DFT results

With GGA-PBEsol, we obtain for Ti2Pt2SiGe (P-4m2) (-3.6% axial strain along [100] at fixed cross-section) a theoretical direct gap Eg,dir of 0.724 eV.
Calculations on HfSn3O8 (C222) (with the lattice vectors of HfTi3O8) with PBEsol+U yield a theoretical direct gap Eg,dir of 3.671 eV.